Q: What does LAK on r2SCAN geometries give for an O atom (bonded to 2 In and 1 Ga at 1.86 to 2.17 Å) in In-Ga-O in the amorphous phase (In:Ga at. ratio 2:1) (undefected host, quenched structure no. 6) (remark: such values missed their lab check; a learned potential made the glass)?
A: The ¹⁷O quadrupole coupling C_Q (eQV_zz/h) is 4.33 MHz.